Calculated properties

According to HSE06@PBE, SnGe3Si2N8 [Pm] (-1.5% uniaxial strain along [100], other dimensions held) has a calculated lowest direct band-gap energy E_dir of 3.677 eV.